Calculated properties

According to r²SCAN, monoclinic Zr8Tc [C2/m, No. 12] has a spread of the SC gap Δ(k) over the FS (r2SCAN, incl. any SOC correction) of 26 %, a r2SCAN London penetration depth λ_L in the clean limit, including any SOC correction of 88 nm, a clean-limit coherence length of 36 nm, a r2SCAN λ⟨ω²⟩ with spin-orbit correction where applied of 191 meV² and an α²F-weighted log-average phonon energy from r2SCAN, including any correction for SOC of 13.5 meV.
At the r²SCAN level, Nb2V2C3 [C2/m] shows a spread of the SC gap Δ(k) over the FS (r2SCAN, incl. any SOC correction) of 68 %, a r2SCAN London penetration depth λ_L in the clean limit, including any SOC correction of 56 nm, a ξ_clean (r²SCAN, incl. spin-orbit coupling correction, if any) of 343 nm, a r2SCAN λ⟨ω²⟩ with spin-orbit correction where applied of 854 meV², an α²F-weighted log-average phonon energy from r2SCAN, including any correction for SOC of 32.5 meV and a thermodynamic critical magnetic field at 0 K of 13 mT.
According to r²SCAN, trigonal Sc3Zr4Tc16Zn [P3m1, No. 156] has a spread of the SC gap Δ(k) over the FS (r2SCAN, incl. any SOC correction) of 22 %, a r2SCAN London penetration depth λ_L in the clean limit, including any SOC correction of 92 nm, a ξ_clean (r²SCAN, incl. spin-orbit coupling correction, if any) of 9 nm, a r2SCAN λ⟨ω²⟩ with spin-orbit correction where applied of 386 meV² and an ω_log of 15.0 meV.
At the r²SCAN level, trigonal TiNb2 [P-3m1, No. 164] shows a spread of the SC gap Δ(k) over the FS (r2SCAN, incl. any SOC correction) of 20 %, a r2SCAN London penetration depth λ_L in the clean limit, including any SOC correction of 63 nm, a ξ_clean (r²SCAN, incl. spin-orbit coupling correction, if any) of 17 nm, a r2SCAN λ⟨ω²⟩ with spin-orbit correction where applied of 303 meV² and an α²F-weighted log-average phonon energy from r2SCAN, including any correction for SOC of 14.2 meV.
According to r²SCAN, rhombohedral Ti3NbN4 [R3m, No. 160] has a spread of the SC gap Δ(k) over the FS (r2SCAN, incl. any SOC correction) of 37 %, a r2SCAN London penetration depth λ_L in the clean limit, including any SOC correction of 73 nm, a ξ_clean (r²SCAN, incl. spin-orbit coupling correction, if any) of 83 nm, a r2SCAN λ⟨ω²⟩ with spin-orbit correction where applied of 977 meV² and an α²F-weighted log-average phonon energy from r2SCAN, including any correction for SOC of 36.4 meV.
At the r²SCAN level, V3BN [Pnma] shows a spread of the SC gap Δ(k) over the FS (r2SCAN, incl. any SOC correction) of 50 %, a r2SCAN London penetration depth λ_L in the clean limit, including any SOC correction of 72 nm, a ξ_clean (r²SCAN, incl. spin-orbit coupling correction, if any) of 191 nm, a r2SCAN λ⟨ω²⟩ with spin-orbit correction where applied of 791 meV² and an ω_log of 34.5 meV.